unpassivated, adsorbate-free Si(001) surface, 2×1, reaction AsH2C(CH3)3(g) → AsHC(CH3)3* + H* (dissociative adsorption) at neighbouring atoms of two dimers in one row (bare Si and bare Si), A = 2.36 nm² per surface cell
functional: transition-state theory on HSE06-D3(BJ)//r2SCAN+rVV10
remark: r2SCAN+rVV10 missed its lab check on barriers; the path was followed in a higher electronic state
log10 k (s⁻¹) for barrier crossing from the adsorbed state, 400 °C: 10.4
log10 k (s⁻¹) for barrier crossing from the adsorbed state, 600 °C: 11.0
log10 k (s⁻¹) for barrier crossing from the adsorbed state, 800 °C: 11.3
log10 k (s⁻¹) for barrier crossing from the adsorbed state, 1000 °C: 11.6